First-principles data

Task: estimate the rev-vdW-DF2 result for the band of the C-C stretch of CH bonded to two C and Ru (the lower in wavenumber of 2 such; one mode per cell) at the reacting site after the step O-H* + RuCp2 → O-Ru(C5H5)* + CpH on hydroxylated monoclinic HfO2(-111) with terminal and bridging OH densities of 2.3 and 2.3 nm⁻² respectively (1.3 nm² per periodic cell) (remark: the product may have lower forms).
Answer: average interatomic distance in the bonds that stretch 1.438 Å

Q: What does rev-vdW-DF2 give for the band of the Ga-N stretch of NH2 bonded to Ga (4 modes per cell) at the reacting site before the step N-H* + HfCl4 → N-HfCl3* + HCl on NH2/H-terminated GaN(10-10) (one NH2 on each surface Ga, one H on each surface N) (1.0 nm² per periodic cell)?
A: The average interatomic distance in the bonds that stretch is 1.904 Å.

Task: estimate the r2SCAN+rVV10 result for the band of the Ru-F stretch of F bonded to Ru and W (mixed with the skeletal bend at W bonded to five F and three Ru; one mode per cell) at the reacting site after the step WF6 → WF5* + F* on pristine Ru(0001) (1.0 nm² per periodic cell) (remark: the product may have lower forms).
Answer: average interatomic distance in the bonds that stretch 2.255 Å, Cartesian force constant of the bonded pair projected onto the bond axis 2.2 eV/Å² and share of the assigned vibration in the band 71 %

Q: What does HSE06-D3(BJ) give for the band of the C-H stretch of CH3 bonded to N (the 5th highest in wavenumber of 6 such; one mode per cell) at the reacting site after the step Hf(NMe2)4 → Hf(NMe2)3* + NMe2* on bare (10-10) surface of AlN (0.9 nm² per periodic cell) (remark: the product may have lower forms)?
A: The average interatomic distance in the bonds that stretch is 1.104 Å.